First-principles data

With DFT (r2SCAN), we obtain for Al5Ti2Sc (space group #139) a L* value of 80, an a* of -1, a color parameter b* of 2 and a colour coordinate C* (CIELAB) of 2.
Calculations on MoPd4Pt5 (space group P4/mmm) with DFT (r2SCAN) yield a L* value of 88, an a* of 0.00, a color parameter b* of 3 and a colour coordinate C* (CIELAB) of 3.
Calculations on Ru2CaP2 (space group #139) with DFT (r2SCAN) yield a L* value of 73, an a* of -2, a color parameter b* of 1 and a colour coordinate C* (CIELAB) of 2.
Calculations on Ga2CaSr (space group #63) with DFT (r2SCAN) yield a L* value of 77, an a* of -2, a color parameter b* of 13 and a colour coordinate C* (CIELAB) of 13.
With DFT (r2SCAN), we obtain for Co4La (space group #139) a L* value of 79, an a* of 1, a color parameter b* of 1 and a colour coordinate C* (CIELAB) of 1.
With DFT (r2SCAN), we obtain for theta-Ga2Cu a L* value of 86, an a* of 0.00, a color parameter b* of -2 and a colour coordinate C* (CIELAB) of 2.
Calculations on YCo2Cu (space group R3m) with DFT (r2SCAN) yield a L* value of 79, an a* of 0.00, a color parameter b* of -1 and a colour coordinate C* (CIELAB) of 1.
Calculations on AlGa3Hf2 (space group #65) with DFT (r2SCAN) yield a L* value of 78, an a* of 0.00, a color parameter b* of -1 and a colour coordinate C* (CIELAB) of 1.